Calculated properties

HSE12s predicts that CoNiZnSn intermetallic (space group I-4m2, tetragonal) (with the lattice vectors of CoNiZnGe) has an average DOS within approximately ±0.2 eV of the Fermi level of 0.181 states/eV per atom, a spin polarisation of the electronic states near the Fermi level of -1.38 % and a largest local magnetic moment (spin contribution) of 1.733 μB.
EAM (force field) predicts that WFe4 intermetallic (space group Fmmm, orthorhombic) has a cell volume per atom of 12 Å³ per atom.
optB88-vdW gives ZnInGaGeN4 (space group Pm) (on the lattice of ZnInGaSnN4) a theoretical VBM–CBM gap of 0.0 eV.
DFT-PBEsol predicts that O4SbSc (space group Cmmm, orthorhombic) (under uniaxial strain of -1.6% in the [010] direction) has a total energy per atom referenced to zero strain of 3.081 meV/atom and a σ (uniaxial, tension positive) of -4.908 GPa.
HSEsol+SOC gives Zr5Ni3 intermetallic (space group P4/mmm, tetragonal) (with the lattice vectors of Ti5Ni3) an average DOS within approximately ±0.2 eV of the Fermi level of 0.603 states/eV per atom.
DFT-r2SCAN predicts that Sr2Pd3 intermetallic (space group Immm, orthorhombic) (remark: without LO-TO splitting) has a highest optical phonon frequency at Γ of 181 cm-1.
DFT-r2SCAN gives V2Au intermetallic (space group C2/m, monoclinic) (under uniaxial strain of -0.8% in the [001] direction) a theoretical VBM–CBM gap of 0.0 eV.
DFT-PBEsol predicts that Fe3PbGe2 (space group P-6m2) (remark: without LO-TO splitting) has a highest optical phonon frequency at Γ of 294 cm-1.
PBEsol+D3(BJ) predicts that PbMg4TeS2Se2 (space group Cm) (remark: doubtful: it includes the strain energy of another functional's geometry) has a heat of formation of -1.1 eV/atom.
DFT-HSE06 gives In5NP4 (space group R3m, rhombohedral) a theoretical VBM–CBM gap of 0.0 eV.
DFT-r2SCAN gives disodium selenide (space group Fdd2, orthorhombic) a mass density of 2.757 g/cc, an average nearest-neighbor distance ⟨dNN⟩ of 2.845 Å, a length of lattice vector a of 8.585 Å, a unit cell dimension b of 15.54 Å, a unit-cell edge length c of 4.512 Å and a ⟨d⟩ from the Na site to its 8 NNs of 3.068 Å. Experimentally, Na2Se (C1, Fm-3m) has a density of 2.625 g/cm³.
DFT (LDA) gives BaZn5 intermetallic (space group P6/mmm, hexagonal) an average DOS within approximately ±0.2 eV of the Fermi level of 0.457 states/eV per atom.
AM05 predicts that delafossite CuAlO2 (space group R-3m) (+0.8% uniaxial strain along [11-20]) has a theoretical min. direct gap of 2.655 eV.
DFT (LDA) predicts that Si5C (space group P3m1) has an average DOS within approximately ±0.2 eV of the Fermi level of 0.139 states/eV per atom.
DFT-PBEsol predicts that ScAl3N4 (space group Pm) (+3% biaxial strain in the (100) plane) has a theoretical min. direct gap of 3.034 eV.
DFT-PBEsol predicts that Ru2PtAg (space group Pmmm) has an incompressibility of 237 GPa.